Computed values

Task: estimate the RPBE on rescaled r2SCAN geometries result for bromine interstitial migration in Si2V (No. 180) (stable configuration: substitutional Br on the Si sublattice plus the ejected Si atom) (remark: not checked against measurements; the lowest interstitial has a host atom off its site, which may take a high barrier to reach; in the undisturbed crystal it would dissolve less, bind to vacancies much more strongly and perhaps move faster; the small cell strains the saddle, raising its energy; by separate channels that join only at a higher energy).
Answer: migration barrier for diffusion within the (001) plane (without zero-point energy) 1.56 eV and migration barrier for diffusion within the (001) plane (with zero-point energy from r2SCAN) 1.56 eV

Q: What does RPBE on rescaled r2SCAN geometries give for boron interstitial migration in AlCV2 (No. 194) (remark: not checked against measurements)?
A: The migration barrier for diffusion within the (001) plane (without zero-point energy) is 0.70 eV and the migration barrier for diffusion within the (001) plane (with zero-point energy from r2SCAN) is 0.68 eV.

Task: estimate the PBEsol on rescaled r2SCAN geometries result for chlorine interstitial migration in Al3Ni2 (No. 164) (remark: not checked against measurements; the lowest interstitial has a host atom off its site, which may take a high barrier to reach; in the undisturbed crystal it would dissolve less, bind to vacancies much more strongly and perhaps move faster; one hop wasn't confirmed by a DFT saddle, so a barrier may be higher; reaching this path from the most stable site may cost more).
Answer: migration barrier for diffusion within the (001) plane (without zero-point energy) 0.87 eV and migration barrier for diffusion within the (001) plane (with zero-point energy from r2SCAN) 0.86 eV

Q: What does r2SCAN+rVV10 on rescaled r2SCAN geometries give for chlorine interstitial migration in CTa2 (No. 164) (stable configuration: substitutional Cl on the C sublattice plus the ejected C atom) (remark: not checked against measurements; the lowest interstitial has a host atom off its site, which may take a high barrier to reach; in the undisturbed crystal it would dissolve less, bind to vacancies more strongly and perhaps move faster; one hop wasn't confirmed by a DFT saddle, so a barrier may be higher; reaching this path from the most stable site may cost more)?
A: The migration barrier for diffusion within the (001) plane (without zero-point energy) is 2.40 eV and the migration barrier for diffusion within the (001) plane (with zero-point energy from r2SCAN) is 2.40 eV.

Task: estimate the r2SCAN+rVV10 on rescaled r2SCAN geometries result for carbon interstitial migration in B2Zr (No. 191) (C kicks out B and takes its lattice site en route) (remark: not checked against measurements).
Answer: migration barrier for diffusion within the (001) plane (without zero-point energy) 1.29 eV and migration barrier for diffusion within the (001) plane (with zero-point energy from r2SCAN) 1.24 eV

Q: What does r2SCAN+rVV10 on rescaled r2SCAN geometries give for fluorine interstitial migration in AlCTi2 (No. 194) (remark: not checked against measurements)?
A: The migration barrier for diffusion within the (001) plane (without zero-point energy) is 0.98 eV and the migration barrier for diffusion within the (001) plane (with zero-point energy from r2SCAN) is 0.98 eV.

Task: estimate the r2SCAN+rVV10 on rescaled r2SCAN geometries result for P migration by the interstitial mechanism in TiAlN2 (I41/amd) (at rest P takes a site of N and pushes that atom out) (remark: not checked against measurements; the small cell strains the interstitial, raising its energy; the small cell strains the saddle, raising its energy).
Answer: migration barrier for diffusion within the (001) plane (without zero-point energy) 2.13 eV and migration barrier for diffusion within the (001) plane (with zero-point energy from r2SCAN) 2.11 eV

Q: What does r2SCAN+rVV10 on rescaled r2SCAN geometries give for carbon interstitial migration in Re (No. 194) (remark: the same calculation in r2SCAN missed its lab check on diffusivities)?
A: The migration barrier for diffusion within the (001) plane (without zero-point energy) is 2.52 eV and the migration barrier for diffusion within the (001) plane (with zero-point energy from r2SCAN) is 2.47 eV.